{"formula": "Hf4Ta4Se3S", "sg": "I4mm, no. 107", "xc": "rVV10", "atomic volume [Å³ per atom]": 20.2}
{"formula": "SrPd2SiAs", "sg": "I4mm, no. 107", "xc": "GGA-PBEsol", "atomic volume [Å³ per atom]": 18.5}